Calculated properties

crystal; case; method; remark; result
OH-terminated m-HfO2(001) (7.6 bridging OH nm⁻²); Mo atom (bonded to 6 F, and to O of the surface) of intact adsorbed MoF6, adsorbed at a surface density of 0.95 × 10¹⁴ per cm²; PBEsol ΔSCF on r2SCAN+rVV10 geometries; "not checked against measurements; at best metastable, as a reacted form is lower; less sure, as electrons probably drifted into a level that the hole pulls down; less sure for a transition metal in a compound"; XPS chemical shift of Mo 3d5/2 vs. Mo bonded to 6 F in MoF6(g) -3.76 eV
OH-terminated amorphous Al2O3 (7.2 OH nm⁻²); "Mo atom (in a molecule with no bond to the surface; bonded to 12 C) of intact adsorbed Mo(C6H6)2, adsorbed at a surface density of 0.90 × 10¹⁴ per cm²"; r2SCAN ΔSCF on r2SCAN+rVV10 geometries; "not checked against measurements; one small patch, and a learned potential made the glass; the surface is metastable, as it has a lower form; less sure for a transition metal in a compound"; "XPS chemical shift of Mo 3d5/2 vs. Mo bonded to 12 C in Mo(C6H6)2(g) -0.51 eV; initial-state contribution to the Mo 3d5/2 core-level shift relative to Mo bonded to 12 C in gas-phase Mo(C6H6)2 0.21 eV; screening contribution to the Mo 3d5/2 binding energy shift with respect to Mo bound to 12 C atoms in gaseous Mo(C6H6)2 -0.72 eV"
bare GaN(10-10); Mo atom (bonded to 6 F, and to N of the surface) of intact adsorbed MoF6, coverage 1.01 per nm²; HSE06 ΔSCF on r2SCAN+rVV10 geometries; "not checked against measurements; less sure, as electrons probably drifted into a level that the hole pulls down; less sure for a transition metal in a compound"; XPS chemical shift of Mo 3d5/2 vs. Mo bonded to 6 F in MoF6(g) -5.83 eV